Simulation summary

crystal	symmetry	method	result	measured
Cu2InAlSe3S	P1	r2SCAN	ΔEf -0.69 eV atom⁻¹	-
(01-15) Zr3B4N surface	R-3m	PBEsol	workfunction 3.55 eV	-
orthorhombic SnSe	Pnma	HSE06	ΔEf -0.43 eV atom⁻¹	formation enthalpy = -86.4 kJ/mol
tantalum carbide Ta6C5	R-3m	r2SCAN+D4, with independent particles	extinction coefficient κ of the film at a wavelength of 248 nm 2.14; Re(ñ) of the film at 248 nm 2.69	-